Simulation summary

With ωB97X-D3(BJ), we obtain for gaseous MoH(SiCl3)Cl4 a μ of 1.11 D.